Computed values

Within RPBE on r2SCAN geometries, Y solute atom at an Rh lattice site, coherent TB on (111), in cubic rhodium (Rh) (Fm-3m, no. 225) (remark: not checked against measurements) is found to have a segregation energy (on the site nearest the fault plane, negative if bound) of -0.051 eV and a segregation energy (on the lowest site near the fault, negative if bound) of -0.118 eV.
Within HSE06 on r2SCAN geometries (VASP), interstitial Li at the coherent twin boundary on (111) in Ge (Fd-3m) (charge +1) (remark: not checked against measurements; the reference site may not be converged) is found to have a segregation energy (on the lowest site in the fault, negative if bound) of -0.085 eV.
Be substituting for Ag at an intrinsic stacking fault (ISF) on (111) in cubic silver (Ag) (Fm-3m, no. 225) was studied in r2SCAN (VASP) (remark: not checked against measurements), where its segregation energy (on the site nearest the fault plane, negative if bound) equals -0.005 eV.
The Sb vacancy at the intrinsic stacking fault on (111) in AlSb (F-43m) (charge +1) was studied in PBEsol on rescaled r2SCAN geometries (VASP) (remark: not checked against measurements; the reference site may not be converged; a lower structure may be missing; uncertain by about 0.005 eV from the potential step across the fault), where its segregation energy (on the site nearest the fault plane, negative if bound, from the side of the polar fault on which the guest's energy is lower) equals -0.074 eV and its segregation energy (on the lowest site near the fault, negative if bound, from the side of the polar fault on which the guest's energy is lower) equals -0.119 eV.
Within HSE06 on r2SCAN geometries (VASP), gallium occupying the silicon site at a triple Shockley fault with (5,3) stacking on the (0001) plane of hexagonal silicon carbide (SiC) (P63mc, no. 186) (4H polytype, Zhdanov numbers counted towards the Si face, charge -1) (remark: not checked against measurements; uncertain by about 0.01 eV from the potential step across the fault) is found to have a segregation energy (on the site nearest the fault plane, negative if bound, from the bulk's hexagonal site, from the side of the polar fault on which the guest's energy is lower) of 0.139 eV and a segregation energy (on the lowest site near the fault, negative if bound, from the bulk's hexagonal site, from the side of the polar fault on which the guest's energy is lower) of 0.063 eV.
Within DFT-r2SCAN, Mn solute atom at an Ru lattice site, coherent TB on (10-11), in hexagonal ruthenium (Ru) (P63/mmc, no. 194) (remark: not checked against measurements) is found to have a segregation energy (on the tighter site in the fault plane, negative if bound) of -0.223 eV.
Sn solute atom at an C lattice site, coherent TB on (111), in cubic carbon (C) (Fd-3m, no. 227) (charge 0) was studied in DFT-r2SCAN (remark: not checked against measurements), where its segregation energy (on the site nearest the fault plane, negative if bound) equals -0.486 eV and its change in the fault energy per 1% of sites (estimated for a dilute random solution) equals -14.3 mJ/m².
Sc on Al's site at the top of the slip by [001] on (110) in RuAl (Pm-3m) was studied in DFT-r2SCAN (remark: not checked against measurements; this method probably overstates the magnetism; the straight path's top, though a path that relaxes sideways is lower), where its segregation energy (on the site nearest the fault plane, negative if bound) equals 0.091 eV and its segregation energy (on the lowest site near the fault, negative if bound) equals -0.113 eV.